* SiFCH3/C49-TiSi2(021) (Si-terminated, a < c < b): r2SCAN+rVV10//rev-vdW-DF2 (remark: the same calculation in rev-vdW-DF2 missed its lab check) formation energy ΔEf with respect to gaseous CH4, SiH4, HF and H2 -1.76 eV
* C2H5* on Si-terminated NiSi2(111): rev-vdW-DF2 adsorbate net charge from Bader charge analysis -0.60 e, adsorption-induced work function change at a coverage of one adsorbate per 1.15 nm² -0.21 eV, top harmonic vibrational frequency of the adsorbed species 2993 cm⁻¹
* splitting of Co(CH2CHCH)(CO)3* into Co(CO)3* + CH2CHCH* on the mixed aluminum/cobalt-terminated CoAl(110) surface: harmonic transition-state theory on optB88-vdW//rev-vdW-DF2 (remark: the same calculation in rev-vdW-DF2 missed its lab check on barriers; the program warned about an electronic state) log10 k_fwd (s⁻¹) at 200 °C 12.1, log10 k_fwd (s⁻¹) at 300 °C 12.2, log10 k_fwd (s⁻¹) at 400 °C 12.2, log10 of the reverse reaction rate per site in s⁻¹ at unit coverages and 300 °C 12.0
* the gas-phase abstraction Ru(EtCp)2 + CH3 → Ru(cyclo[C(CH2CH2)CHCHCHCH])(EtCp) + CH4: ωB97X-D3(BJ) q_Ru (Hirshfeld, product 1) 0.29 e, r_C–H (new bond in product 2) 1.10 Å, C–H Mayer bond order in the second product (new bond) 1.00, q(C) (Hirshfeld, second product) -0.17 e
* polar o-phase (Pca21) HfO2 (010) film with 6 layers of metal ions and vacuum on both sides, polar axis c, with 2 H2O taken up on each face per 26 Å² cell: r2SCAN+rVV10 (remark: not checked against measurements) cation Bader charge averaged over cation layer 1 on both sides (layer 1 = outermost) 2.66 e, cation Bader charge averaged over cation layer 2 on both sides (layer 1 = outermost) 2.66 e, cation Bader charge averaged over cation layer 3 on both sides (layer 1 = outermost) 2.66 e
* interstitial N2 molecule in amorphous In-Ga-Zn oxide (In:Ga:Zn = 1:1:2), Fermi level at the conduction band minimum, against N2 gas: HISS (remark: a learned potential made the glass; not checked against measurements; without dispersion) standard deviation of the defect formation energy over void-adjacent sites (q = 0) 0.48 eV
* gas-phase protonolysis TS for ZrF4 + N2H4 → Zr(NH2NH)F3 + HF, singlet path: ωB97X-D3(BJ) bond-breaking Zr···F distance 3.38 Å, Mayer bond index of the breaking Zr···F bond 0.07, bond-breaking H···N distance 1.65 Å, Mayer bond index of the breaking H···N bond 0.14, length of the forming Zr–N bond 2.09 Å, forming-bond Zr-N Mayer BO 1.03
* KAu4Sn2 [I-4c2], r2SCAN structure: r2SCAN + Boltzmann transport with a constant mean free path (remark: this method missed its lab check; the bands' parts of the mean Hall coefficient nearly cancel, so unequal scattering could change even its sign) ordinary Hall coefficient R0 at 295 K in a weak field parallel to a (negative for electron-like carriers) -3.48 ×10⁻¹⁰ m³/C, low-field ordinary Hall coefficient RH at 295 K for B ∥ c 9.83 ×10⁻¹⁰ m³/C, directional mean of the ordinary Hall coefficient for ωcτ ≪ 1 at 295 K (RH < 0 for electrons) 0.955 ×10⁻¹⁰ m³/C
* gaseous SiH3(StBu)⁻, doublet, anion of: (tert-butanethiolato)silane: ωB97X-D3(BJ) (remark: the ion is at best metastable) maximum Hirshfeld spin population on a single terminal H atom bonded to the central Si 0.13, Hirshfeld spin population on the tert-butanethiolato ligand 0.33
* β-Ga2O3, arsenic dopant on an oxygen site (As_O), on the O site with 3 Ga neighbours at a mean 1.91 Å, net spin 1 μB at charge +2 and 0 μB at charge +1, in a metastable form at charge +1: DFT-HSE06 (remark: one charge is never the lowest (negative U)) ΔQ in the one-dimensional configuration coordinate diagram (+2/+1) 2.97 amu^½ Å, largest atomic displacement between the +2 and +1 charge states 0.16 Å
* underdense amorphous InGaZnO4 of density 5.53 g/cm³, Zn atom (with a share of the trapped electrons; neighbours O at 1.94, 2.11 and 2.11 Å; nearest metal In at 2.57 Å; 3.01 Å from the defect) at interstitial H (charge -1; as a hydroxyl; nearest metals Ga at 2.4 Å, Zn at 2.5 Å, Ga at 2.7 Å, In at 2.9 Å and Zn at 3.0 Å): DFT-r2SCAN (remark: such values missed their lab check; a learned potential made the glass; metals trap two of the electrons, and in HSE06 such forms are almost never as stable as charge +1; includes a lasting rearrangement of the glass; the sign means little, as η is near 1) ⁶⁷Zn C_Q -30.7 MHz, asymmetry parameter η of the electric field gradient tensor 0.93
* gas-phase reaction Hf(NMe2)3(OH) → Hf(NMe2)2(OH) + NMe2: a collision-limit estimate on CCSD(T)//PBE0-D3(BJ) (remark: not checked against measurements) log10 of the upper-bound first-order rate constant (s⁻¹) in the high-pressure limit at 200 °C -23.9, log10 of the upper-bound first-order rate constant (s⁻¹) in the high-pressure limit at 300 °C -16.3, log10 of the upper-bound first-order rate constant (s⁻¹) in the high-pressure limit at 400 °C -11.0